gaseous MoCl5(py), name: pentachloro(pyridine)molybdenum by ωB97X-D3(BJ) => center-to-ligand d_min(Mo–Cl) 2.236 Å, longest centre–ligand distance r_max(Mo–Cl) 2.309 Å, Mo–N distance 2.289 Å, Cl-Mo-Cl bond angle (min.) 90 deg, widest Cl–Mo–Cl angle 179 deg, smallest Cl–Mo–N bond angle 80 deg